| Formula | Symmetry | Method | Spin splitting at the valence edge in r2SCAN [meV] | Rashba coefficient of the valence edge in r2SCAN [eV Å] | Spin splitting at the conduction edge in r2SCAN [meV] | Rashba coefficient of the conduction edge in r2SCAN [eV Å] | Valley splitting of the valence edge in r2SCAN [meV] |
|---|---|---|---|---|---|---|---|
| rhombohedral AlSiTe3 | R-3, No. 148 | r2SCAN with spin-orbit coupling | 0.000 | 0.00 | 0.000 | 0.00 | 0.000 |